Al2TeSe [R3m] was studied in LDA, where its elastic constant C13 equals 13.02 GPa, its elastic constant C33 equals 38.93 GPa, its elastic constant C44 equals 10.67 GPa and its ν (Hill average) equals 0.253.
Measurements on AgCl (rock-salt, Fm-3m) find a band gap of 3.2 eV (300 K, indirect). Within GW (G₀W₀@PBE), TlI-type AgCl [Cmcm] is found to have a calculated band gap of 1.56 eV.